Computed values

We ran r2SCAN on the Cr-Mn-Fe compound Cr2MnFe (#216) and found that its ε2 at 3 eV excluding the intraband (Drude) term is 26 and its ε2 at 5 eV excluding the intraband (Drude) term is 9.1.